A hydroxyl's O at an O vacancy holding two H (charge +2) in amorphous In-Ga oxide (In:Ga = 3:1) was studied in HSE06 on r2SCAN geometries (remark: such values missed their lab check; a learned potential made the glass; some sites include a lasting rearrangement of the glass), where its absolute value of C_Q(¹⁷O), averaged over 4 sites equals 5.35 MHz, its lowest absolute value of C_Q(¹⁷O) across 4 sites equals 4.53 MHz, its maximum magnitude of the ¹⁷O quadrupolar coupling constant C_Q over 4 sites equals 6.21 MHz and its standard deviation (1σ) of the magnitude of the ¹⁷O quadrupolar coupling constant C_Q over 4 sites equals 0.70 MHz.
A hydroxyl's O at interstitial H (charge +1) in amorphous InGaZnO4 (cooled at 270 K/ps) was studied in r²SCAN (remark: such values missed their lab check; a learned potential made the glass; some sites include a lasting rearrangement of the glass), where its absolute value of C_Q(¹⁷O), averaged over 32 sites equals 5.56 MHz, its lowest absolute value of C_Q(¹⁷O) across 32 sites equals 2.76 MHz, its maximum magnitude of the ¹⁷O quadrupolar coupling constant C_Q over 32 sites equals 7.03 MHz, its standard deviation (1σ) of the magnitude of the ¹⁷O quadrupolar coupling constant C_Q over 32 sites equals 0.97 MHz, its mean absolute ¹⁷O NQCC (C_Q) for the 6 sites with a first coordination shell of 2 In and 1 Zn equals 5.35 MHz and its mean absolute ¹⁷O NQCC (C_Q) for the 4 sites with a first coordination shell of 1 In and 1 Ga equals 6.27 MHz.